Computed values

RPBE//rev-vdW-DF2 gives the dissociation of adsorbed AlCl3 into adsorbed AlCl2 and Cl on Al/Ir-terminated IrAl(110) at a preadsorbed Ir coverage of 15.6 nm⁻² (periodic surface cell of 1.02 square nanometres) (remark: the clean surface's value is doubtful) a change in transition-state energy from the clean surface, with both energies relative to the gas of -0.06 eV.